With DD-PBE0 on HSE06 geometries, we obtain for a sulfur–lanthanum defect pair (SO–LaHf) in monoclinic hafnium oxide (charge 0, spin 1/2, on the O site with 3 Hf at a mean 2.08 Å, about C1 symmetry, nucleus: Hf with 7 O at 2.05 to 2.26 Å and 1 S at 2.74 Å, 2.74 Å from the atom with the most spin) (remark: this charge is never the stable one; the isotropic part lacks core polarization) an isotropic ¹⁷⁷Hf hyperfine coupling a of -10.7 MHz and an axial ¹⁷⁷Hf hyperfine coupling b (A∥ = a + 2b) of 0.31 MHz. Calculations on a tantalum–aluminum defect pair (TaHf–AlHf) in HfZrO4 (HZO) (Pc, no. 7) (polar orthorhombic phase, Hf and Zr in alternate (001) planes, charge -1, spin 1/2, about C1 symmetry, nucleus: Hf with 7 O at 2.04 to 2.26 Å, 3.78 Å from the atom with the most spin) with DD-PBE0 on HSE06 geometries (remark: hardly checked against measurements for such a metal; the isotropic part lacks core polarization) yield an isotropic ¹⁷⁷Hf hyperfine coupling a of 2.39 MHz and an axial ¹⁷⁷Hf hyperfine coupling b (A∥ = a + 2b) of 0.41 MHz. Calculations on manganese on the hafnium site (MnHf) in HfSiO4 (hafnium silicate) (I41/amd, no. 141) (charge +1, spin 2, about Cs symmetry, nucleus: Hf with 8 O at 2.06 to 2.38 Å, 3.9 Å from the atom with the most spin) with r2SCAN on HSE06 geometries (remark: hardly checked against measurements for such a metal; the ground state is unsure; the isotropic part lacks core polarization) yield an isotropic ¹⁷⁷Hf hyperfine coupling a of -3.19 MHz and an axial ¹⁷⁷Hf hyperfine coupling b (A∥ = a + 2b) of -0.06 MHz.